First-principles data

Compound, System, Method, Remark, Adsorption energy E_ads (negative = exothermic) [eV]
"SiMe3Cl adsorbed on Mo(110), with half a layer of O in threefold hollows (2×1)", "molecular adsorption, coverage 0.89 nm⁻²", vdW-DF2, "not checked against measurements; at best metastable, as a reacted form is lower in r2SCAN+rVV10", -0.53
TiCp(OMe)3 adsorbed on bare Cu(111), "molecular adsorption, coverage 1.14 nm⁻²", r2SCAN+rVV10, this method missed its lab check, -1.27